Simulation summary

PBE0-D3(BJ)/SMD//B3LYP-D4 with no outer waters run on aqueous conversion of [Cr(SO4)(H2O)5]⁺ (octahedral, quartet, ligand bound by 1 sulfuryl O) to [Cr(SO4)(H2O)4]⁺ (octahedral, quartet, ligand bound by 2 sulfuryl O), balanced by liquid water; ligand, in any protonation state: sulfate (remark: not checked against measurements) finished: standard Gibbs energy change at 25 °C = 12.9 kJ/mol
PBEsol + a wind-force scattering model run on Cu [Fm-3m], jump of one solute V atom into a neighboring Cu vacancy, 2.53 Å jump with fractional vector 0, 0.5, 0.5 (remark: the same calculation in r2SCAN missed its lab check; the functionals differ widely; not relaxed in its magnetic state) finished: electron-wind coefficient K, the wind's effective charge times the resistivity (negative if pushed along the electron flow) (current along the jump) = -555 μΩ cm
rev-vdW-DF2//r²SCAN+rVV10 run on H2S on Si(111) terminated by one Cl atom per surface Si atom, molecular adsorbate, areal density 0.87 nm⁻² (remark: not checked against measurements) finished: adsorption energy (negative if bound) = -0.13 eV
r²SCAN+rVV10 run on wurtzite Al0.67Sc0.33N doped with 16.7% Y on the cation sites, (0001) film, -1% biaxial strain, one Al24Sc16Y8N48 SQS finished: effective coordination number of N = 3.6, mean bond length of N = 1.986 Å
scalar-relativistic ωB97M-V run on neutral H atom interacting with a neutral B atom in vacuum, lowest electronic state found, relative to the separated-atom limit (remark: not checked against measurements) finished: interaction energy (0.05 Å apart) = 1125.5 eV, interaction energy (0.07 Å apart) = 733.1 eV, interaction energy (0.1 Å apart) = 452.6 eV, interaction energy (0.125 Å apart) = 329.9 eV, interaction energy (0.15 Å apart) = 252.6 eV, interaction energy (0.2 Å apart) = 162.3 eV
ωB97X-D3(BJ) run on gaseous Rh(thd)(CO)2⁻, doublet, anion of: dicarbonyl(2,2,6,6-tetramethyl-3,5-heptanedionato)rhodium finished: Rh-O distance (center to ligand) = 2.249 Å, Rh-C distance (center to ligand) = 1.846 Å, C-Rh-C angle = 93 degrees, smallest C-Rh-O angle = 97 degrees, largest C-Rh-O angle = 159 degrees, O-Rh-O angle = 79 degrees
r²SCAN+rVV10 run on amorphous HfO2 with 6.7 OH per nm², reaction C2H5O* + H* → EtOH at a full inhibitor layer of ethanol (bound by EtOH + OH* → C2H5O* + H2O; 5.9 per nm²), 1.19 nm² cell (remark: one patch of a glass that a learned potential made) finished: H-O distance at the transition state (a bond that the reaction forms) = 1.20 Å, O-H distance at the transition state (a bond that the reaction breaks) = 1.22 Å, O-Hf distance at the transition state (a bond that the reaction breaks) = 2.21 Å, lower bound on the transition state's imaginary frequency = 948 cm-1, zero-point correction to the activation barrier = -0.12 eV
ωB97X-D3(BJ) run on gas-phase reaction MoF6 + H2O2 → Mo(OOH)F5 + HF finished: activation entropy at 298 K and 1 bar (from separated reactants, singlet path) = -163.8 J/(mol K), zero-point contribution to the activation enthalpy (from separated reactants, singlet path) = 0.4 kJ/mol
r²SCAN run on 3C-SiC [F-43m], In migration by the interstitial mechanism, path: the lowest for long-range travel, charge +3 (remark: not checked against measurements) finished: lowest principal value of the saddle's elastic dipole less the ground state's orientation average (positive if it expands the crystal) = -7.5 eV, middle principal value of the saddle's elastic dipole less the ground state's orientation average (positive if it expands the crystal) = -4.9 eV, highest principal value of the saddle's elastic dipole less the ground state's orientation average (positive if it expands the crystal) = 23.0 eV
CCSD(T)//ωB97X-D3(BJ) run on dissociative electron attachment to gas-phase CHClI2 yielding CClI2⁻ + H (remark: not checked against measurements) finished: thermochemical threshold energy at 0 K = 1.52 eV
ωB97X-D3(BJ) run on gas-phase abstraction Si(CH3)3(N(CH3)2) + OH → Si(CH2)(CH3)2(N(CH3)2) + H2O finished: activation entropy at 298 K and 1 bar (from separated reactants, doublet path) = -148.4 J/(mol K), zero-point contribution to the activation enthalpy (from separated reactants, doublet path) = -2.9 kJ/mol
HSE06 run on SiO2/Si(110) stack, O atom (bonded to 2 Si at 1.62 to 1.64 Å with an angle of 127°; 2.3 Å from the defect's centre; 2.3 Å into the amorphous SiO2 from the interface) at an O vacancy (charge 0; 0.6 Å into the amorphous SiO2 from the interface) in a stack (remark: one small model of the interface) finished: intrinsic-atomic-orbital (IAO) charge of O (ground state) = -0.90 e
RPBE//rev-vdW-DF2 run on reaction Ti(NH3)CpCl2* → Ti(NH2)CpCl2* + H* on N/Ti-terminated TiN(100) finished: activation barrier from the adsorbed reactant = 1.04 eV
HSE06 run on HfO2:(Y,Nb) in the polar Pca2₁ phase, on 3.12% and 3.12% of cation sites respectively, cell and ions relaxed to zero stress, single Hf30YNbO64 SQS cell, single-domain state, 1 along the long axis, 3 along P measured from the fluorite phase (remark: not checked against measurements) finished: piezoelectric constant e33 = -1.33 C/m², piezoelectric constant e31 = -2.05 C/m², piezoelectric constant e32 = -1.47 C/m², piezoelectric constant e15 = -0.33 C/m², piezoelectric constant e24 = 0.57 C/m²
harmonic transition-state theory on RPBE//rev-vdW-DF2 run on BH2(a) → BH(a) + H(a) on the Rh(211) facet finished: log10 of the forward rate constant in s⁻¹ (200 °C) = 12.8, log10 of the forward rate constant in s⁻¹ (300 °C) = 12.9, log10 of the forward rate constant in s⁻¹ (400 °C) = 12.9, log10 of the backward rate constant in s⁻¹ (300 °C, per site at unit coverages) = 9.5
B2GP-PLYP-D3(BJ)//ωB97X-D3(BJ) run on electron-attachment-induced dissociation of gaseous SF into F⁻ and a neutral sulfur atom (remark: not checked against measurements) finished: thermochemical threshold energy at 0 K = 0.18 eV